Calculated properties

PBEsol+DMFT run on Ni3Pt2Y in P6/mmm finished: largest screened d-shell local moment in the paramagnetic phase = 0.250 μ_B, highest instantaneous on-site magnetic moment of the d electrons = 1.048 μ_B, ratio of the quasiparticle effective mass to the band mass = 1.867
PBEsol+DMFT run on CuNi2S6 in C2/m finished: largest screened d-shell local moment in the paramagnetic phase = 0.357 μ_B, highest instantaneous on-site magnetic moment of the d electrons = 1.100 μ_B, ratio of the quasiparticle effective mass to the band mass = 1.611
PBEsol+DMFT run on VPd3 in P63/mmc, (0001) surface, 4.4 Å film finished: largest screened d-shell local moment in the paramagnetic phase = 2.057 μ_B, highest instantaneous on-site magnetic moment of the d electrons = 2.648 μ_B
PBEsol+DMFT run on TiP2S6 in R3 finished: largest screened d-shell local moment in the paramagnetic phase = 0.000 μ_B, highest instantaneous on-site magnetic moment of the d electrons = 1.437 μ_B
PBEsol+DMFT run on rhombohedral BiFeO3 in R3c, Hf substituting for Fe, 1 in 6 finished: largest screened d-shell local moment in the paramagnetic phase = 4.750 μ_B, highest instantaneous on-site magnetic moment of the d electrons = 4.773 μ_B
PBEsol+DMFT run on RuCaO4 in I41/amd, neutral Ca self-interstitial (Ca_i), supercell size: 48 atoms finished: largest screened d-shell local moment in the paramagnetic phase = 1.276 μ_B, highest instantaneous on-site magnetic moment of the d electrons = 1.950 μ_B
PBEsol+DMFT run on PtRhMnMg, slab cut parallel to the (110) plane, approximately 9 Å thick, with Cd on the outermost Mg sites finished: largest screened d-shell local moment in the paramagnetic phase = 4.023 μ_B, highest instantaneous on-site magnetic moment of the d electrons = 4.113 μ_B
PBEsol+DMFT run on PtFe3 in R-3m, Ag substituting for Pt (Ag_Pt), 1 in every 8 substituted finished: largest screened d-shell local moment in the paramagnetic phase = 2.445 μ_B, highest instantaneous on-site magnetic moment of the d electrons = 2.708 μ_B
PBEsol+DMFT run on Ga6Pd5NiHf6 in P-6, near pair finished: largest screened d-shell local moment in the paramagnetic phase = 0.029 μ_B, highest instantaneous on-site magnetic moment of the d electrons = 1.058 μ_B
PBEsol+DMFT run on Sr2CuCrO3S in P4/nmm, Ni substituting for Cu, 12.5% Ni finished: largest screened d-shell local moment in the paramagnetic phase = 2.888 μ_B, highest instantaneous on-site magnetic moment of the d electrons = 3.037 μ_B
PBEsol+DMFT run on perovskite TiYO3, S substituting for O (S_O) (4-fold site), 1 in every 24 substituted finished: largest screened d-shell local moment in the paramagnetic phase = 0.893 μ_B, highest instantaneous on-site magnetic moment of the d electrons = 1.363 μ_B
PBEsol+DMFT run on L12 Pt3Cr in Pm-3m, (311)-oriented surface, thickness t = 3.5 Å finished: largest screened d-shell local moment in the paramagnetic phase = 4.101 μ_B, highest instantaneous on-site magnetic moment of the d electrons = 4.228 μ_B
PBEsol+DMFT run on ZrNbCo4 in F-43m finished: largest screened d-shell local moment in the paramagnetic phase = 0.230 μ_B, highest instantaneous on-site magnetic moment of the d electrons = 1.767 μ_B, ratio of the quasiparticle effective mass to the band mass = 1.381
PBEsol+DMFT run on TiMg7H16 in Fm-3m finished: largest screened d-shell local moment in the paramagnetic phase = 1.507 μ_B, highest instantaneous on-site magnetic moment of the d electrons = 2.049 μ_B
PBEsol+DMFT run on CuSiO3 in Pmma (remark: not the ground state) finished: largest screened d-shell local moment in the paramagnetic phase = 0.856 μ_B, highest instantaneous on-site magnetic moment of the d electrons = 0.936 μ_B
PBEsol+DMFT run on SnCo2Zr2, slab cut parallel to the (100) plane, thickness: approx. 11 Å, indexing: ordered cell, substitution: Ir for outermost Co finished: largest screened d-shell local moment in the paramagnetic phase = 0.142 μ_B, highest instantaneous on-site magnetic moment of the d electrons = 1.424 μ_B, ratio of the quasiparticle effective mass to the band mass = 1.142